Simulation summary

Q: What does r2SCAN molecular dynamics give for a recoiling Al atom in AlAs (F-43m) (bonded to 4 As, 144-atom cell at 0 K, kicked about 3° off [111], 3° from pointing at a bonded neighbour, on a line that passes 0.1 Å from the As atom 2.5 Å ahead) (remark: not checked against measurements)?
A: The energy stored in the relaxed damage (after a recoil of 24.8 eV) is 11.23 eV.

Q: What does r2SCAN molecular dynamics give for a lattice W atom given an initial recoil energy in tungsten diselenide (2H stacking, CN = 6 (Se), 150-atom cell, 0 K, cell parameters from r2SCAN+rVV10, launched in the [1 -0.71 -0.29 -0.73] direction, 24° off the nearest bond, miss distance 1.0 Å from the Se atom 2.3 Å in front) (remark: not checked against measurements)?
A: The energy stored in the relaxed damage (after a recoil of 27.1 eV) is 8.57 eV, the energy stored in the relaxed damage (after a recoil of 29.7 eV) is 8.58 eV, the energy stored in the relaxed damage (after a recoil of 32.6 eV) is 15.26 eV and the energy stored in the relaxed damage (after a recoil of 35.7 eV) is 14.26 eV.

Task: estimate the RPBE on r2SCAN geometries result for a lattice Ga atom given an initial recoil energy in gallium antimonide (F-43m) (primary knock-on atom with 4 bonds to Sb, initial kinetic energy 7.57 eV, directed along [-1 1 0.2], 43° from head-on with a bonded neighbor, aimed 0.6 Å wide of the Ga atom 4.3 Å ahead, one 144-atom simulation at 0 K) (remark: not checked against measurements).
Answer: energy stored in the relaxed damage 3.13 eV

Q: What does HSE06 on r2SCAN geometries give for a lattice Ga atom given an initial recoil energy in InGaAs2 (CuAu ordered zinc-blende supercell of 144 atoms at 0 K, atom with 4 As bonds kicked with 13.1 eV along [0.79 -1 -0.08], 30° off the nearest bond direction, passing within 0.6 Å of the Ga atom 4.1 Å ahead, single trajectory) (remark: not checked against measurements)?
A: The energy stored in the relaxed damage is 4.89 eV.

Q: What does r²SCAN give for a lattice S atom given an initial recoil energy in tungsten disulfide (2H polytype, 3 W bonds, 150-atom cell, 0 K, lattice relaxed with r2SCAN+rVV10, recoil direction [-0.11 -0.89 1 -0.55], 104° from a bond, straight path passing 1.1 Å from the S atom 4.7 Å ahead, single trajectory, initial kinetic energy 15.7 eV) (remark: not checked against measurements)?
A: The energy stored in the relaxed damage is 7.23 eV.

Q: What does HSE06 on r2SCAN geometries give for a lattice Sb atom given an initial recoil energy in antimony(III) telluride (tetradymite structure, 6-fold coordinated by Te, 140-atom supercell at 0 K, r2SCAN+rVV10 lattice constants, recoil ~3° from [11-20] and 43° from a bond direction, impact parameter 0.2 Å with the Sb atom 4.3 Å ahead, single trajectory at 7.57 eV recoil energy) (remark: not checked against measurements)?
A: The energy stored in the relaxed damage is 2.06 eV.

Task: estimate the HSE06 on r2SCAN geometries result for a lattice N atom given an initial recoil energy in gallium nitride (P63mc) (wurtzite phase, primary knock-on atom with 4 Ga nearest neighbors, 192-atom simulation cell, T = 0 K, initial velocity along [0.19 0.81 -1 0.17], 14° from the vector to a nearest neighbor, aimed 0.5 Å wide of the Ga atom 1.9 Å ahead, one 20.6 eV recoil event) (remark: not checked against measurements).
Answer: energy stored in the relaxed damage 6.43 eV

Q: What does r2SCAN molecular dynamics give for a lattice P atom given an initial recoil energy in gallium phosphide (F-43m) (PKA coordinated by 4 Ga, 144-atom supercell, 0 K, recoil direction [1 0.08 0.09], 55° from the direction to a bonded neighbor, impact parameter 1.4 Å with the Ga atom 4.3 Å ahead) (remark: not checked against measurements)?
A: The energy stored in the relaxed damage (after a recoil of 15.7 eV) is 7.65 eV and the energy stored in the relaxed damage (after a recoil of 17.2 eV) is 7.66 eV.

Task: estimate the HSE06 on r2SCAN geometries result for a lattice F atom given an initial recoil energy in aluminium fluoride (α-AlF3, CN = 2 (Al), 176 atoms, 0 K, knock-on ~3° off a bond direction, heading into the bonded neighbour, 3° from the closest bond, θ_c = 124°, miss distance 0.1 Å to the Al atom 1.8 Å in front, one MD run with 56.3 eV PKA energy) (remark: not checked against measurements).
Answer: energy stored in the relaxed damage 5.57 eV

Q: What does PBEsol on r2SCAN geometries give for a lattice In atom given an initial recoil energy in indium phosphide (F-43m) (PKA bonded to 4 P, 144-atom supercell, T = 0 K, recoil about 3° off [111] and 3° from the direction to a bonded neighbor, impact parameter 0.1 Å with the P atom 2.5 Å ahead, single trajectory at a PKA energy of 11.9 eV) (remark: not checked against measurements)?
A: The energy stored in the relaxed damage is 6.54 eV.

Q: What does r2SCAN molecular dynamics give for a lattice N atom given an initial recoil energy in disilicon dinitride oxide (sinoite structure, axes c < b < a, PKA bonded to 3 Si, 200-atom supercell, 0 K, recoil about 3° off [100] and 59° from the nearest bond direction, impact parameter 1.1 Å to the O atom 2.5 Å ahead) (remark: not checked against measurements)?
A: The energy stored in the relaxed damage (after a recoil of 18.8 eV) is 10.40 eV and the energy stored in the relaxed damage (after a recoil of 20.6 eV) is 10.40 eV.

Task: estimate the RPBE on r2SCAN geometries result for a lattice N atom given an initial recoil energy in boron nitride (h-BN structure, bonded to 3 B, 192-atom cell, 0 K, r2SCAN+rVV10 lattice parameters, PKA direction [-0.1 -0.52 0.62 1] in four-index notation, 77° off-bond, 1.2 Å impact parameter on the B atom 3.0 Å ahead, individual trajectory, recoil energy 24.8 eV) (remark: not checked against measurements).
Answer: energy stored in the relaxed damage 8.90 eV